Simulation summary

compound	space group	system	theory	result	measured
R-phase bismuth ferrite	-	-	TM	computed smallest direct gap 1.147 eV	-
lithium fluoride (LiF)	P63/mmc, no. 194	-	PBE0	computed smallest direct gap 10.66 eV	LiF (Fm-3m): band gap 13.6 eV (direct)
rubidium cadmium chloride (RbCdCl3)	P63/mmc, no. 194	+1.5% biaxial strain in (10-10), no Poisson relaxation	hybrid DFT (HSE06)	computed smallest direct gap 4.870 eV; energy relative to the unstrained cell 1.452 meV/atom; mean in-plane stress, positive in tension 0.491 GPa	-
cadmium telluride (CdTe)	R3m, no. 160	-	DFT (r2SCAN)	computed smallest direct gap 1.201 eV	CdTe (cubic, F-43m): band gap 1.44 eV (direct)
wolframite-type scandium tantalate	-	-3% strain along the [010] axis, no transverse cell relaxation	hybrid DFT (HSE06)	computed smallest direct gap 5.890 eV; energy relative to the unstrained cell 9.186 meV/atom; uniaxial stress, positive in tension -8.528 GPa	-
PbSi4C5	P3m1, no. 156	-	DFT (r2SCAN)	computed smallest direct gap 1.228 eV	-
stannite Cu2HgSnSe4	I-42m	+1.5% uniaxial strain along [110], other dimensions held	hybrid DFT (HSE06)	computed smallest direct gap 0.280 eV	unstrained Cu2HgSnSe4 (tetragonal, I-42m): band gap 0.17 eV
marcasite-type iron diselenide	Pnnm, no. 58	-	TPSSh	computed smallest direct gap 1.873 eV	-